Simulation summary

Compound, Symmetry, System, Theory, Small-strain Young's modulus [GPa]
indium nitride (InN), "P6₃mc, no. 186", "wurtzite, uniaxial tension along [0001], all other stress components relaxed", DFT (r2SCAN), 181
TiAl, P4/mmm, "L10 structure, in tension along [110], other stresses relaxed", DFT (r2SCAN), 169
ruthenium (Ru), "Fm3̄m, no. 225", "under uniaxial compression along [110], all other stress components relaxed", DFT (r2SCAN), 509
IrSi, Pnma, "MnP-type structure, axes b < a < c, in tension along [001], other stresses relaxed", DFT (r2SCAN), 202